| Formula | System | Functional | Remark | Result |
|---|---|---|---|---|
| Si-O bond-breaking step in wet etching of Al silicate by aqueous OH⁻ (cluster model SiF₃-OAl(OH)₂(H₂O)) | 3 additional explicit H₂O, etchant at 1 mol L⁻¹, associative reaction path | r²SCAN-D4/SMD//B3LYP-D4 | this method missed its lab check; includes the metal's uptake of water; the metal may hold too few waters; forms with a further bridge, which can be much lower, were left out | complexation free energy at 25 °C (reactant complex minus separated reactants) -75.1 kJ mol⁻¹; ΔG‡(TS1) vs. separated reactants (Si–O formation, 25 °C) -61.0 kJ mol⁻¹; Gibbs free energy of the first intermediate (adduct) relative to the separated reactants at 25 °C -69.2 kJ mol⁻¹; Gibbs free energy of TS2 (2 H transfers) relative to the separated reactants at 25 °C -62.2 kJ mol⁻¹; relative free energy at 25 °C of the adduct formed as the second intermediate, with the sum of the isolated reactants set to zero -77.1 kJ mol⁻¹; G_rel of the 3rd TS (H transfer, T = 25 °C, zero at separated reactants) -70.9 kJ mol⁻¹ |
| Ge–N bond-breaking step in wet etching of surface-oxidized germanium nitride by aqueous H₂O₂ (GeF₃-NHGe(OH)₃ cluster, no O–O scission) | 3 additional explicit H₂O, etchant at 1 mol L⁻¹, associative reaction path | ωB97M-V/SMD//B3LYP-D4 | this method missed its lab check | complexation free energy at 25 °C (reactant complex minus separated reactants) 22.0 kJ mol⁻¹; ΔG‡(TS1) vs. separated reactants (Ge–O formation, 25 °C) 31.1 kJ mol⁻¹; Gibbs free energy of the first intermediate (adduct) relative to the separated reactants at 25 °C 2.5 kJ mol⁻¹; relative free energy at 25 °C of the adduct formed as the second intermediate, with the sum of the isolated reactants set to zero -3.0 kJ mol⁻¹; TS3 Gibbs energy vs. free reactants (2 H transfers, 25 °C) 9.4 kJ mol⁻¹; ΔG(separated reactants → adduct IM3) at 25 °C -25.5 kJ mol⁻¹ |
| aqueous Si-Ge scission with HF as the etching species (SiH₂(GeH₃)-GeH₃ cluster for SiGe) | etchant at 1 mol/L, no additional explicit waters, direct adduct-free path | r²SCAN-D4/SMD//B3LYP-D4 | this method missed its lab check | complexation free energy at 25 °C (reactant complex minus separated reactants) 20.2 kJ mol⁻¹; Gibbs energy at 25 °C of the activated complex (forming Si···F, breaking Si···Ge, transfer of H) minus that of the isolated reactants 174.1 kJ mol⁻¹; free energy of the product complex with respect to the isolated reactants at 25 °C -66.2 kJ mol⁻¹ |
| the aqueous cleavage of the Ga-As bond of Ga(OH)2(H2O)-AsH2 (a cluster model of GaAs) by HF | 1 further explicit water, etchant at 1 mol/L, a path on which the metal first binds the new group | LC-ωPBE-D3(BJ)/SMD//B3LYP-D4 | this method missed its lab check; includes the metal's uptake of water; the metal may hold too few waters | complexation free energy at 25 °C (reactant complex minus separated reactants) -3.8 kJ mol⁻¹; ΔG(separated reactants → TS1) for Ga-F formation with 2 H transfers at 25 °C 31.5 kJ mol⁻¹; G(first intermediate) − G(separated reactants) at 25 °C (intermediate with the bond intact and a new non-water group on the metal) -21.4 kJ mol⁻¹; Gibbs free energy of TS2 (3 H transfers) relative to the separated reactants at 25 °C 38.5 kJ mol⁻¹; ΔG(IM2) relative to isolated reactants (bond unbroken, new metal-bound group other than H₂O, T = 25 °C) -5.1 kJ mol⁻¹; free energy of the product complex with respect to the isolated reactants at 25 °C -7.6 kJ mol⁻¹ |
| the aqueous cleavage of the Ge-Ge bond of Ge(GeH3)3-GeH3 (a cluster model of germanium) by HF2⁻ with NH4⁺ | 3 further explicit waters, etchant at 1 mol/L, its parts already together, direct path with no adduct | r²SCAN-D4/SMD//B3LYP-D4 | this method missed its lab check | complexation free energy at 25 °C (reactant complex minus separated reactants) 27.5 kJ mol⁻¹; Gibbs energy of the transition state relative to the separated reactants (Ge-F forming, Ge-Ge breaking and H transfer, 25 °C) 168.4 kJ mol⁻¹; free energy of the product complex with respect to the isolated reactants at 25 °C 64.3 kJ mol⁻¹ |
| the aqueous cleavage of the Si-Si bond of SiH3-SiH3 (a cluster model of silicon) by OH⁻ | 4 further explicit waters, etchant at 1 mol/L, associative path | DLPNO-CCSD(T)/CBS//B3LYP-D4 plus ωB97M-V/SMD solvation | this method missed its lab check | complexation free energy at 25 °C (reactant complex minus separated reactants) 31.2 kJ mol⁻¹; ΔG‡(TS1) vs. separated reactants (Si–O formation, 25 °C) 49.6 kJ mol⁻¹; Gibbs free energy of the first intermediate (adduct) relative to the separated reactants at 25 °C 39.0 kJ mol⁻¹; Gibbs free energy ΔG at 25 °C of the second transition state, in which the Si–Si bond breaks, referenced to infinitely separated reactants 50.7 kJ mol⁻¹; G_rel of intermediate 2 after bond scission and attachment of a new group to the center (25 °C, reference: separated reactants) 30.5 kJ mol⁻¹; G_rel of the 3rd TS (H transfer, T = 25 °C, zero at separated reactants) 31.7 kJ mol⁻¹ |
| aqueous Ge–Ge hydrolysis of the germanium model cluster Ge(GeH₃)(OH)₂–GeH₃ | 6 additional explicit water molecules, pure water, direct pathway without an adduct | ωB97M-V/C-PCM//B3LYP-D4 | this method missed its lab check | complexation free energy at 25 °C (reactant complex minus separated reactants) 6.1 kJ mol⁻¹; G(TS1) − G(separated reactants) for Ge–O formation, Ge–Ge cleavage and H transfer at 25 °C 130.8 kJ mol⁻¹; relative Gibbs energy ΔG of the intermediate (bond cleaved, incoming group bound to the central atom, 25 °C, separated reactants as zero) 132.1 kJ mol⁻¹; free energy of the product complex with respect to the isolated reactants at 25 °C 5.1 kJ mol⁻¹ |
| cleavage of the Si–O bond by aqueous F⁻ in the Si(OSiH₃)F₂-OSiH₃ cluster model of SiO₂ | 6 additional explicit H₂O, etchant at 1 mol L⁻¹, associative reaction path | r²SCAN-D4/SMD//B3LYP-D4 | this method missed its lab check | complexation free energy at 25 °C (reactant complex minus separated reactants) 11.0 kJ mol⁻¹; Gibbs free energy of the first intermediate (adduct) relative to the separated reactants at 25 °C -16.4 kJ mol⁻¹; Gibbs free energy of TS2 (Si–O bond formation) relative to the separated reactants at 25 °C 10.5 kJ mol⁻¹; relative free energy at 25 °C of the adduct formed as the second intermediate, with the sum of the isolated reactants set to zero -6.0 kJ mol⁻¹; TS3 Gibbs energy vs. free reactants (2 H transfers, 25 °C) 14.2 kJ mol⁻¹; ΔG(separated reactants → adduct IM3) at 25 °C 5.9 kJ mol⁻¹ |
| aqueous-phase Si–Br bond cleavage by H2O in a Si(SiH₃)₃–Br cluster representing silicon after halogen etching | associative mechanism, in pure water, 6 extra water molecules treated explicitly | r²SCAN-D4/SMD//B3LYP-D4 | this method missed its lab check | complexation free energy at 25 °C (reactant complex minus separated reactants) 27.3 kJ mol⁻¹; Gibbs energy of the addition intermediate at 25 °C measured from the isolated reactants 8.0 kJ mol⁻¹; G_rel of transition state 2 (H transfer and Si–Br bond rupture, 25 °C, zero at the isolated reactants) 5.3 kJ mol⁻¹; free energy of the product complex with respect to the isolated reactants at 25 °C -20.1 kJ mol⁻¹ |
| breaking of the Si-N bond by HF₂⁻(aq) in SiN_x modeled as the cluster Si(OH)₃-NH₂ | 4 additional explicit H₂O, etchant at 1 mol L⁻¹, associative reaction path | ωB97M-V/SMD//B3LYP-D4 | this method missed its lab check | complexation free energy at 25 °C (reactant complex minus separated reactants) 4.5 kJ mol⁻¹; ΔG‡(TS1) vs. separated reactants (Si–F formation, 25 °C) 23.8 kJ mol⁻¹; Gibbs energy of the addition intermediate at 25 °C measured from the isolated reactants -33.1 kJ mol⁻¹; ΔG‡(TS2) with respect to the separated reactants for Si–N bond scission at 25 °C -17.5 kJ mol⁻¹; free energy of the product complex with respect to the isolated reactants at 25 °C -33.5 kJ mol⁻¹ |
| the aqueous cleavage of the Si-H bond of SiH(GeH3)2-H (a cluster model of SiGe) by water (helped by NH3) | 3 further explicit waters, etchant at 1 mol/L, associative path | r²SCAN-D4/SMD//B3LYP-D4 | this method missed its lab check | complexation free energy at 25 °C (reactant complex minus separated reactants) 29.3 kJ mol⁻¹; G_rel of the Si–O bond-forming, H-transfer transition state TS1 (25 °C, zero at separated reactants) 72.4 kJ mol⁻¹; Gibbs free energy of the first intermediate (adduct) relative to the separated reactants at 25 °C 57.7 kJ mol⁻¹; G_rel of intermediate 2 after bond scission and attachment of a new group to the center (25 °C, reference: separated reactants) 85.3 kJ mol⁻¹; free energy of the product complex with respect to the isolated reactants at 25 °C -40.8 kJ mol⁻¹ |
| breaking of the Si-N bond by H₂F₃⁻(aq) in SiN_x modeled as the cluster Si(NH₂)₂(OH)-NH₂ | 3 additional explicit H₂O, etchant at 1 mol L⁻¹, associative reaction path | ωB97M-V/SMD//B3LYP-D4 | this method missed its lab check | complexation free energy at 25 °C (reactant complex minus separated reactants) -2.2 kJ mol⁻¹; ΔG‡(TS1) vs. separated reactants (Si–F formation, 25 °C) 11.0 kJ mol⁻¹; Gibbs free energy of the first intermediate (adduct) relative to the separated reactants at 25 °C -46.0 kJ mol⁻¹; relative free energy at 25 °C of the adduct formed as the second intermediate, with the sum of the isolated reactants set to zero -44.7 kJ mol⁻¹; ΔG‡(TS2) with respect to the separated reactants for Si–N bond scission at 25 °C -29.5 kJ mol⁻¹; free energy of the product complex with respect to the isolated reactants at 25 °C -99.7 kJ mol⁻¹ |